First-principles data

ZrNb$_3$In$_2$C$_2$ (space group P3m1) by isotropic Eliashberg theory in r2SCAN => superconducting critical temperature T$_c$ (isotropic Migdal–Eliashberg, r2SCAN, with any spin–orbit coupling correction) 0.0 K
Ti$_8$C$_2$N$_3$ (space group R$\bar{3}$m), spin-orbit: if heavy by isotropic Eliashberg theory in r2SCAN => superconducting critical temperature T$_c$ (isotropic Migdal–Eliashberg, r2SCAN, with any spin–orbit coupling correction) 0.0 K
Ba$_7$Pd$_5$ (space group C2/m) by isotropic Eliashberg theory in r2SCAN => superconducting critical temperature T$_c$ (isotropic Migdal–Eliashberg, r2SCAN, with any spin–orbit coupling correction) 0.0 K
Ti$_3$GeO (space group Cmcm), spin-orbit: if heavy by isotropic Eliashberg theory in r2SCAN => superconducting critical temperature T$_c$ (isotropic Migdal–Eliashberg, r2SCAN, with any spin–orbit coupling correction) 1.0 K
Ca3RhGa3 (space group C2/m) by isotropic Eliashberg theory in r2SCAN => superconducting critical temperature T$_c$ (isotropic Migdal–Eliashberg, r2SCAN, with any spin–orbit coupling correction) 0.6 K
ZrNbSi (space group I4/mmm), spin-orbit: if heavy by isotropic Eliashberg theory in r2SCAN => superconducting critical temperature T$_c$ (isotropic Migdal–Eliashberg, r2SCAN, with any spin–orbit coupling correction) 0.0 K
W$_2$Si (space group I4/mcm), spin-orbit: if heavy by Eliashberg theory (on r2SCAN's linear response, with PBEsol's spin-orbit correction) => superconducting critical temperature T$_c$ (isotropic Migdal–Eliashberg, r2SCAN, with any spin–orbit coupling correction) 2.7 K, anisotropic Eliashberg Tc with the r2SCAN functional (incl. SOC correction, if any) 2.8 K, electron-phonon coupling constant 0.59, logarithmic average phonon frequency ω$_{log}$ 16.7 meV, Sommerfeld constant from r2SCAN with any spin-orbit coupling correction included 6.00 mJ/(mol K²), clean-limit London penetration depth (r2SCAN, with any spin-orbit correction) 46 nm
NaAgAs (space group Imm2) by isotropic Eliashberg theory in r2SCAN => superconducting critical temperature T$_c$ (isotropic Migdal–Eliashberg, r2SCAN, with any spin–orbit coupling correction) 0.0 K
Y3MgN (space group Pm-3m) by isotropic Eliashberg theory in r2SCAN => superconducting critical temperature T$_c$ (isotropic Migdal–Eliashberg, r2SCAN, with any spin–orbit coupling correction) 0.0 K
Sc$_3$MgRh$_2$ (space group P4/mmm) by isotropic Eliashberg theory in r2SCAN => superconducting critical temperature T$_c$ (isotropic Migdal–Eliashberg, r2SCAN, with any spin–orbit coupling correction) 0.0 K
Sc$_6$Ru$_5$ (space group Immm) by isotropic Eliashberg theory in r2SCAN => superconducting critical temperature T$_c$ (isotropic Migdal–Eliashberg, r2SCAN, with any spin–orbit coupling correction) 0.0 K
La2Cu2Cd (space group Cmmm) by isotropic Eliashberg theory in r2SCAN => superconducting critical temperature T$_c$ (isotropic Migdal–Eliashberg, r2SCAN, with any spin–orbit coupling correction) 2.5 K